r2SCAN+rVV10 run on C₁₂H₁₂I₂N₂Zn (C2/c) finished: electron density of states mass = 13 m_e, effective density of conduction states at 300 K = 1.2e+21 per cm³, distance to the next conduction band = 0.00 eV, hole mass = 3.3 m_e, hole density of states mass = 5.2 m_e, effective density of valence states at 300 K = 3e+20 per cm³
r2SCAN run on yttrium magnesium indium sulfide (YMgInS₄) (Imma) finished: electron density of states mass = 0.22 m_e, effective density of conduction states at 300 K = 2.6e+18 per cm³, distance to the next conduction band = 1.01 eV, hole mass = 1.1 m_e, hole density of states mass = 1.9 m_e, effective density of valence states at 300 K = 6.6e+19 per cm³
r2SCAN run on yttrium gold antimonide (Y₃Au₃Sb₄) (I-43d) finished: electron density of states mass = 0.50 m_e, effective density of conduction states at 300 K = 8.8e+18 per cm³, distance to the next conduction band = 0.00 eV, hole mass = 1.1 m_e, hole density of states mass = 5.0 m_e, effective density of valence states at 300 K = 2.8e+20 per cm³
r2SCAN run on MgCr2O7 (P21) finished: electron density of states mass = 10 m_e, effective density of conduction states at 300 K = 8.3e+20 per cm³, distance to the next conduction band = 0.00 eV, hole mass = 9.6 m_e, hole density of states mass = 8.1 m_e, effective density of valence states at 300 K = 5.8e+20 per cm³
r2SCAN run on Sr₃Pb(CO₃)₄ (R32) finished: electron density of states mass = 16 m_e, effective density of conduction states at 300 K = 1.6e+21 per cm³, distance to the next conduction band = 0.04 eV, hole mass = 4.4 m_e, hole density of states mass = 3.9 m_e, effective density of valence states at 300 K = 1.9e+20 per cm³
r2SCAN+rVV10 run on Fr2IF (P4/nmm) finished: electron density of states mass = 0.34 m_e, effective density of conduction states at 300 K = 5e+18 per cm³, distance to the next conduction band = 0.62 eV, hole mass = 5.3 m_e, hole density of states mass = 11 m_e, effective density of valence states at 300 K = 8.7e+20 per cm³
r2SCAN run on sodium calcium uranium sulfide (Na₂Ca₃US₆) (C2/m) finished: electron density of states mass = 6.3 m_e, effective density of conduction states at 300 K = 3.9e+20 per cm³, distance to the next conduction band of its spin = 0.06 eV, hole mass = 12 m_e, hole density of states mass = 9.3 m_e, effective density of valence states at 300 K = 7.1e+20 per cm³
r2SCAN run on La2NiGaSe5 (Cmc21) finished: electron density of states mass = 1.5 m_e, effective density of conduction states at 300 K = 4.5e+19 per cm³, distance to the next conduction band of its spin = 0.18 eV, hole mass = 1.4 m_e, hole density of states mass = 2.4 m_e, effective density of valence states at 300 K = 9.6e+19 per cm³
r2SCAN+U+rVV10 run on thallium cadmium manganese chloride (Tl₂CdMnCl₆) (R-3) finished: electron density of states mass = 0.50 m_e, effective density of conduction states at 300 K = 8.9e+18 per cm³, distance to the next conduction band of its spin = 0.78 eV, hole mass = 0.85 m_e, hole density of states mass = 1.8 m_e, effective density of valence states at 300 K = 5.9e+19 per cm³
r2SCAN+U+rVV10 run on rubidium copper manganese bromide (RbCuMnBr₆) (C2) finished: electron density of states mass = 6.9 m_e, effective density of conduction states at 300 K = 4.6e+20 per cm³, distance to the next conduction band of its spin = 0.42 eV, hole mass = 14 m_e, hole density of states mass = 10 m_e, effective density of valence states at 300 K = 8.5e+20 per cm³
r2SCAN run on Ca(HSeO₃)₂·H₂O (P-1) finished: electron density of states mass = 2.6 m_e, effective density of conduction states at 300 K = 1e+20 per cm³, distance to the next conduction band = 0.36 eV, hole mass = 8.5 m_e, hole density of states mass = 9.4 m_e, effective density of valence states at 300 K = 7.2e+20 per cm³
r2SCAN+U run on Mn₆O₇F₅ (C2) finished: electron density of states mass = 5.5 m_e, effective density of conduction states at 300 K = 3.3e+20 per cm³, distance to the next conduction band of its spin = 0.24 eV, hole mass = 5.7 m_e, hole density of states mass = 6.4 m_e, effective density of valence states at 300 K = 4e+20 per cm³